DFT results

With TASK, we obtain for triclinic C$_{5}$H$_{13}$N$_{3}$O$_{3}$ (P-1) ((001) in-plane biaxial strain of -2%) a computed VBM–CBM gap of 4.61 eV.